NaHS3 (space group P21) was studied in r²SCAN shifted to the HSE06 gap, where its refractive index at 589 nm at 6° to the c axis equals 2.02, its refractive index at 589 nm for light polarized almost perpendicular to the bc plane equals 2.30 and its RI at 589 nm (along b) equals 2.33. Within r²SCAN shifted to the HSE06 gap, Sr4N2BrCl (space group R-3m) is found to have a refractive index perpendicular to the c axis at 589 nm of 2.18 and a refractive index at 589 nm for light polarized along c of 2.19. Within r²SCAN+rVV10 shifted to the HSE06 gap, Cs4NpO5 (space group I4/m) is found to have a refractive index perpendicular to the c axis at 589 nm of 1.87 and a refractive index at 589 nm for light polarized along c of 1.82. Rb2NaNpSe4 (space group P2/m) was studied in r²SCAN+rVV10 shifted to the HSE06 gap, where its refractive index at 589 nm at 45° to the c axis equals 2.24, its RI at 589 nm (along b) equals 2.31 and its refractive index for 589 nm light polarised at an angle of 28° to the a-axis equals 2.76. Li3SbSe4 (space group I-42m) was studied in r²SCAN+rVV10 shifted to the HSE06 gap, where its refractive index perpendicular to the c axis at 589 nm equals 2.52 and its refractive index at 589 nm for light polarized along c equals 2.61. KAcCoO4 (space group P21/m) was studied in r²SCAN+U shifted to the HSE06 gap, where its refractive index at 589 nm at 4° to the c axis equals 1.85, its index of refraction at 589 nm along a principal axis tilted 4° from b equals 1.86 and its refractive index at 589 nm normal to the bc plane equals 1.98. Within r²SCAN shifted to the HSE06 gap, KCaZnF6 (space group Imma) is found to have a n_a(589 nm) of 2.88, a RI at 589 nm (along b) of 1.52 and a refractive index at 589 nm for light polarized along c of 3.19. Within r²SCAN shifted to the HSE06 gap, BaThWN4 (space group P21/m) is found to have a refractive index at 589 nm nearly normal to the ab plane of 2.41, a RI at 589 nm (along b) of 2.42 and a refractive index for 589 nm light polarised at an angle of 5° to the a-axis of 2.60. Within r²SCAN+rVV10 shifted to the HSE06 gap, C13H11ClN2O2 (space group P-1) is found to have a refractive index at 589 nm at 44° to the c axis of 1.58, an index of refraction at 589 nm along a principal axis tilted 36° from b of 2.06 and a refractive index for 589 nm light polarised at an angle of 44° to the a-axis of 2.58. BaSr2CoO5 (space group I4/mcm) was studied in r²SCAN+U shifted to the HSE06 gap, where its refractive index perpendicular to the c axis at 589 nm equals 2.43 and its refractive index at 589 nm for light polarized along c equals 2.77. Within r²SCAN+U shifted to the HSE06 gap, K3Sc2MoO6 (space group C2/m) is found to have a refractive index n for 589 nm light polarised normal to (001) of 1.96, a n_a(589 nm) of 2.08 and a RI at 589 nm (along b) of 2.08. Within r²SCAN shifted to the HSE06 gap, RbPmF4 (space group Pnma) is found to have a n_a(589 nm) of 1.53, a RI at 589 nm (along b) of 1.54 and a refractive index at 589 nm for light polarized along c of 1.54. InAl4Te7 (space group Pmn21) was studied in r²SCAN+rVV10 shifted to the HSE06 gap, where its n_a(589 nm) equals 2.54, its RI at 589 nm (along b) equals 2.60 and its refractive index at 589 nm for light polarized along c equals 2.81. C2H4Li2N2O6S (space group P21/c) was studied in r²SCAN+rVV10 shifted to the HSE06 gap, where its refractive index at 589 nm at 45° to the c axis equals 1.62, its RI at 589 nm (along b) equals 1.65 and its refractive index for 589 nm light polarised at an angle of 11° to the a-axis equals 1.78. ordered TlBr0.2Cl0.8 (space group R-3m) was studied in r²SCAN+rVV10 shifted to the HSE06 gap, where its refractive index perpendicular to the c axis at 589 nm equals 2.22 and its refractive index at 589 nm for light polarized along c equals 2.23. Tl2SmP2S7 (space group C2/c) was studied in r²SCAN+rVV10 shifted to the HSE06 gap, where its refractive index at 589 nm at 52° to the c axis equals 2.46, its RI at 589 nm (along b) equals 2.57 and its refractive index for 589 nm light polarised at an angle of 20° to the a-axis equals 2.60. In the lab, ZrF4 (C2/c) shows a refractive index of 1.59 (monoclinic, at 589 nm, single value). ZrF4 (space group C2/c) was studied in r²SCAN shifted to the HSE06 gap, where its refractive index for 589 nm light polarised at an angle of 55° to the a-axis equals 1.58, its RI at 589 nm (along b) equals 1.62 and its refractive index at 589 nm at 19° to the c axis equals 1.63. Within r²SCAN+rVV10 shifted to the HSE06 gap, MnSb4Se7 (space group Cm) is found to have a refractive index at 589 nm at 32° to the c axis of 4.11, a RI at 589 nm (along b) of 4.81 and a refractive index for 589 nm light polarised at an angle of 19° to the a-axis of 4.82. Within r²SCAN shifted to the HSE06 gap, Cs2Pt (space group P63/mmc) is found to have a refractive index perpendicular to the c axis at 589 nm of 3.10 and a refractive index at 589 nm for light polarized along c of 3.07. SrGeO3 (strontium metagermanate) (space group P212121) was studied in r²SCAN shifted to the HSE06 gap, where its n_a(589 nm) equals 1.72, its RI at 589 nm (along b) equals 1.76 and its refractive index at 589 nm for light polarized along c equals 1.75. When Si (diamond, Fd-3m) is measured, the refractive index is 3.4 (300 K). Si (elemental silicon) (space group P21/m) was studied in r²SCAN shifted to the HSE06 gap, where its RI at 589 nm (along b) equals 3.85, its refractive index for 589 nm light polarised at an angle of 34° to the a-axis equals 3.88 and its refractive index at 589 nm at 19° to the c axis equals 4.20. Within r²SCAN shifted to the HSE06 gap, CaAl2Sb2O7 (space group R32) is found to have a refractive index perpendicular to the c axis at 589 nm of 1.95 and a refractive index at 589 nm for light polarized along c of 1.82. TlLuGeS3 (space group P21/m) was studied in r²SCAN+rVV10 shifted to the HSE06 gap, where its refractive index n for 589 nm light polarised normal to (001) equals 2.86, its n_a(589 nm) equals 3.05 and its RI at 589 nm (along b) equals 3.54. Within r²SCAN+rVV10 shifted to the HSE06 gap, C11H18N6 (space group P-1) is found to have a refractive index for 589 nm light polarised at an angle of 37° to the a-axis of 1.66, a refractive index at 589 nm at 53° to the c axis of 1.67 and an index of refraction at 589 nm along a principal axis tilted 33° from b of 1.78.